At the HSE06-D3(BJ)//r2SCAN+rVV10 level, the ligand transfer F* + GaCl3 → Cl* + GaFCl2, which hands Cl to a top Hf atom (originally bonded to 5 F and 1 O) on amorphous HfO2 with 6.7 F per nm² (1.19 nm² cell) (remark: not checked against measurements; one patch of a glass that a learned potential made; the surface is metastable, as it has a lower form) shows an E(most strongly bound state found) − E(separated reactants) of -1.83 eV and a ΔE (most strongly bound state found → separated products) of 2.40 eV.